Simulation summary

| crystal | space group | system | functional | remark | specific surface energy [J m⁻²] |
|---|---|---|---|---|---|
| ordered W₀.₆Mo₀.₄(010) | Fmmm, orthorhombic | 8.9 Å film | r²SCAN+rVV10 | doubtful: it includes the strain energy of another functional's geometry | 3.7 |